{"compound": "Ag2CrF7", "space_group": "C2/c", "method": "r²SCAN + spin-orbit coupling", "orbital moment per Ag atom for M ∥ [1 0 0.31] [Bohr magnetons]": 0.028, "orbital moment per Cr atom for M ∥ [1 0 0.31] [Bohr magnetons]": -0.031, "μ_orb of Ag (spins ∥ b) [Bohr magnetons]": 0.090, "μ_orb of Cr (spins ∥ b) [Bohr magnetons]": -0.028}
{"compound": "cerium oxide fluoride", "space_group": "R-3m", "method": "r²SCAN+U", "effective hole mass parallel to the ab plane [m_0]": 16}
{"compound": "Ba4PtCu3", "space_group": "Pmm2", "method": "r2SCAN meta-GGA", "rigidity modulus [GPa]": 10.5, "modulus of elasticity in tension [GPa]": 26.7, "Poisson coefficient": 0.27, "calculated density [g/cm^3]": 6.07, "bulk modulus [GPa]": 17.3, "universal anisotropy index (5G_V/GR + KV/KR − 6)": 2.0}
{"compound": "SrY3Pt8", "space_group": "P3m1", "method": "r2SCAN meta-GGA", "N(EF) [per eV per atom]": 0.57}